Q: What does HSE06 give for TbAgSe₂ (space group I4₁md)?
A: The ρ is 7.03 g/cm^3 and the energy above the convex hull of competing phases is 37 meV atom⁻¹.
When TbAgSe2 (tetragonal, AgYbS2 type, I41md) is measured, the density is 7.17 g/cm³ (X-ray).

Task: estimate the r²SCAN result for NdNiGe₃ (space group Cmmm).
Answer: ρ 7.48 g/cm^3, energy above the convex hull of competing phases 2 meV atom⁻¹ and density of states at the Fermi energy 0.26 per eV per atom

Task: estimate the PBEsol result for Nb₃AsTe₃ (space group P6₃/m).
Answer: ρ 7.44 g/cm^3, energy above the convex hull of competing phases -22 meV atom⁻¹ and density of states at the Fermi energy 0.33 per eV per atom

Q: What does r²SCAN give for Ca₃CoScO₆ (space group R3̄c)?
A: The ρ is 4.20 g/cm^3, the energy above the convex hull of competing phases is -13 meV atom⁻¹ and the E_coh is 5.89 eV per atom.

Q: What does r²SCAN give for CaLaMnNbO₆ (space group Pc)?
A: The ρ is 5.51 g/cm^3, the energy above the convex hull of competing phases is -7 meV atom⁻¹ and the E_coh is 6.38 eV per atom.

Task: estimate the r²SCAN result for Bi₈Rh₈O₂₇ (space group P4̄m2).
Answer: ρ 9.14 g/cm^3, energy above the convex hull of competing phases 2 meV atom⁻¹, E_coh 4.35 eV per atom and density of states at the Fermi energy 0.41 per eV per atom

Task: estimate the r2SCAN+D4 result for Cd₂TeBr₃ (space group P2₁/c).
Answer: ρ 5.16 g/cm^3 and energy above the convex hull of competing phases 53 meV atom⁻¹

Task: estimate the PBE0 result for Ba₁₇SrCa₉O₂₇ (space group P3m1).
Answer: ρ 5.37 g/cm^3 and energy above the convex hull of competing phases 86 meV atom⁻¹

Q: What does r²SCAN give for C16 Zr₂Ni (space group I4/mcm)?
A: The ρ is 7.29 g/cm^3, the energy above the convex hull of competing phases is -1 meV atom⁻¹, the E_coh is 5.65 eV per atom and the density of states at the Fermi energy is 0.94 per eV per atom.
Experimentally, Zr2Ni (I4/mcm) has a density of 7.234 g/cm³ (single crystal, 293 K).

Task: estimate the r²SCAN result for Ce₂Ni₄Ga₃ (space group Cmce).
Answer: ρ 8.47 g/cm^3, energy above the convex hull of competing phases 50 meV atom⁻¹, E_coh 4.40 eV per atom and density of states at the Fermi energy 0.88 per eV per atom

Q: What does r²SCAN give for calcium gallate (space group Pna2₁)?
A: The ρ is 4.44 g/cm^3, the energy above the convex hull of competing phases is -2 meV atom⁻¹ and the E_coh is 5.19 eV per atom.

Q: What does r²SCAN give for Co₆Al₅Ge (space group Cmmm)?
A: The ρ is 6.79 g/cm^3, the energy above the convex hull of competing phases is 9 meV atom⁻¹, the E_coh is 4.64 eV per atom and the density of states at the Fermi energy is 0.23 per eV per atom.

Q: What does r2SCAN+rVV10 give for WTe4Cl6 (space group C2/c)?
A: The ρ is 4.60 g/cm^3, the energy above the convex hull of competing phases is 5 meV atom⁻¹ and the E_coh is 3.10 eV per atom.

Q: What does r²SCAN give for Ti₂Ir₆B (space group Fm3̄m)?
A: The ρ is 17.00 g/cm^3, the energy above the convex hull of competing phases is 5 meV atom⁻¹, the E_coh is 7.21 eV per atom and the density of states at the Fermi energy is 0.33 per eV per atom.

Q: What does r2SCAN+U give for Sr2Cu3O5 (space group Cmmm)?
A: The ρ is 5.61 g/cm^3 and the energy above the convex hull of competing phases is 10 meV atom⁻¹.

Task: estimate the PBEsol result for TiTa₃C₄ (space group Pm3̄m).
Answer: ρ 12.38 g/cm^3, energy above the convex hull of competing phases 2 meV atom⁻¹ and density of states at the Fermi energy 0.30 per eV per atom